Simulation summary

| Compound | Symmetry | System | Functional | Remark | Result | lab value |
|---|---|---|---|---|---|---|
| Pt2Co5Ni3 | P3m1 | at p = 5 GPa | r²SCAN | - | net magnetic moment μ 1.19 μB/atom | - |
| Ag2PbSSe2 | Cmc21 | - | HSE06 | doubtful: the gap is so narrow that the bands may be crossed or inverted | calculated band gap Eg 0.10 eV | - |
| rutile SnO2 | P42/mnm | - | r²SCAN | - | calculated Eg (direct) 1.732 eV | band gap = 3.6 eV (rutile, direct, low temperature) |
| AuSnBi | Fddd | - | PET-OMat-S (machine-learned potential) | - | average volume per atom 25.9 Å^3/atom | - |